First-principles data

## CoFeAl [I4mm]
r2SCAN results
net magnetic moment μ: 1.26 μB per atom

## MoZrSeTe3 [P3m1], +2.25% shear strain between [11-20] and [0001]
HSE06 results
D(E) averaged from about 0.4 eV below to about 0.4 eV above EF: 0.174 states/eV per atom

## GeSc2Te4 [I-4m2, tetragonal]
optB88-vdW results
remark: doubtful: the gap is so narrow that the bands may be inverted
directional harmonic mean hole mass ⟨1/mh*⟩⁻¹: 0.423 m0

## Au2GaS3 [Cc]
HSE06 results
D(E) averaged from about 0.4 eV below to about 0.4 eV above EF: 0.188 states/eV per atom

## BaGa2GeO6 [R3, rhombohedral], R3 chemical order, 33% hetero-pairs
HSE06 results
formation energy: -2.08 eV atom⁻¹

## USn [R-3m, rhombohedral], uniaxial strain ∥ [0001]: +1.6%
LDA results
atomic volume: 22.4 Å³ per atom

## PbGeAs2O8 [C2/m, monoclinic]
AM05 results
remark: doubtful
directional harmonic mean hole mass ⟨1/mh*⟩⁻¹: 1.855 m0

## Hg3Ga2O6 [R-3c]
r2SCAN results
atomic volume: 17.2 Å³ per atom

## CsBaP [F-43m, cubic]
WC results
directional harmonic mean hole mass ⟨1/mh*⟩⁻¹: 0.975 m0
median energy of optical excitations: 3.027 eV

## FePdSb [P4/nmm]
revTPSS results
net magnetic moment μ: 0.88 μB per atom

## SrMnF6 [P312, trigonal]
PBEsol results
remark: doubtful: the differences between the cells may be largely numerical noise or rounding
element-resolved orbital moment for the most magnetic element: -0.024 Bohr magnetons

## C2H4Sb4 [P21/c, monoclinic], (010) in-plane biaxial strain of +1%
r²SCAN+D3(BJ) results
D(E) averaged from about 0.4 eV below to about 0.4 eV above EF: 0.143 states/eV per atom
E_strain: 0.642 meV per atom
average in-plane stress (tensile positive): 0.552 GPa

## Sc2Co3In [P63/mmc, hexagonal]
PBEsol results
D(E) averaged from about 0.4 eV below to about 0.4 eV above EF: 1.073 states/eV per atom
spin polarisation near the Fermi level: -37.42 %
arithmetic mean of the Voigt and Reuss shear moduli: 35.77 GPa
modulus of elasticity (Hill average): 98.00 GPa
elastic tensor component C11: 209.5 GPa
elastic tensor component C12: 95.07 GPa

## Sn2H2Cl4 [P21/c, monoclinic]
HSE06 results
theoretical direct gap Eg,dir: 4.362 eV
directional harmonic mean hole mass ⟨1/mh*⟩⁻¹: 1.863 m0

## ordered Os2Si1.5Ge1.5 [C222, orthorhombic]
MS1 results
remark: doubtful: it includes the strain energy of another functional's geometry
formation energy: -0.14 eV atom⁻¹

## Ti10Mn8FeCo [I4/mmm, tetragonal]
MACE-MPA-0 (machine-learned potential) results
elastic tensor component C44: 55.81 GPa
isotropic Poisson ratio (VRH): 0.313
aggregate compressional wave velocity VP: 6.399 km/s
polycrystalline transverse sound velocity: 3.341 km/s
Debye temperature from elastic constants: 471.2 K